First-principles data

formula  space group  system  experiment  theory  CBM depth below vacuum [eV]
rhombohedral ordered Ga0.5Al0.5P  #166  (11-20) facet, 9.6 Å film  -  r2SCAN  4.25
ZrSnS4  Cm  sheet, 2 layers  -  rVV10  6.46
BaTiO3  P21/m  (001) surface, 12.6 Å film  BaTiO3 (phase not stated): electron affinity 3.82 eV (conduction band minimum relative to vacuum)  PBEsol  1.55
InSe2  C2/m  sheet, 3 layers  -  HSE03  5.06